CaSb2F12 (space group P-1) | GW (G0W0 from r2SCAN) | calculated E_gap 10.1 eV
α-tungsten trioxide (space group #130) | HSE06 | calculated E_gap 2.4 eV; vs lab value: WO3 (P21/c): band gap = 2.7 eV (indirect)
tetragonal BiOCl (space group P4/nmm) | HSE06 | calculated E_gap 3.6 eV; vs lab value: band gap = 3.3 eV
GeRuS (space group Pmn21) | HSE06 | calculated E_gap 1.3 eV
TmBi (space group Fm-3m) | HSE06 (remark: 4f levels left out) | calculated E_gap 0.0 eV
UZrPN2 (space group P3m1) | HSE06 | calculated E_gap 0.0 eV
Ba2SrWO6 (space group P21/c) | HSE06 | calculated E_gap 4.4 eV
orthorhombic Cs2Mo3O12Th (space group #58) | r2SCAN | calculated E_gap 4.0 eV